First-principles data

Crystal & Space group & Theory & Average QTAIM charge of Sr [e] & Average QTAIM charge of Ni [e] & Average QTAIM charge of Rh [e] & Average QTAIM charge of Sn [e] \\
\hline
tetragonal Ni$_{3}$RhSn$_{4}$Sr$_{2}$ & P$\bar{4}$m2 & r2SCAN & 1.39 & -0.55 & -0.88 & -0.06 \\